DFT results

| Crystal | Symmetry | Case | Functional | Average distance from each atom to its closest neighbor [Å] | z_max − z_min of the slab's atomic positions [Å] | min. internuclear distance [Å] |
|---|---|---|---|---|---|---|
| Pt5Ni4Cu | P4/mmm | (110) surface, 7.6 Å film | DFT-r2SCAN | 2.572 | 5.751 | 2.558 |
| NbRuGe(11-20) | P-6m2 | t_film = 4.2 Å | DFT-r2SCAN | 2.554 | 2.788 | 2.514 |
| alpha-yttrium fluorosulfide(100) | - | t_film = 14.9 Å | DFT-HSE06 | 2.495 | 14.98 | 2.199 |
| dizirconium silicide (Zr2Si) | P-62m | (10-10) face, t_film = 12.7 Å | DFT-r2SCAN | 2.745 | 11.04 | 2.677 |